Within HSE06, substitutional aluminum (Al_Ga) with additional hydrogen near the a-HfO2/a-InGa3Zn2O8 heterointerface (within non-crystalline InGa3Zn2O8, 3.0 Å from interface no. 1) (remark: one site in one model; shallow levels aren't counted) is found to have a stable charge across the gap of amorphous InGa3Zn2O8 of 1 e.
Within HISS, an O vacancy near the interface of amorphous Al2O3 on amorphous InGa3Zn2O8 (0.8 Å into the amorphous InGa3Zn2O8 from interface 2, at a site bonded to 1 Al + 2 Ga) (remark: one site in one model; shallow levels aren't counted; a lower structure may be missing) is found to have a stable charge across the gap of amorphous InGa3Zn2O8 of 2 e.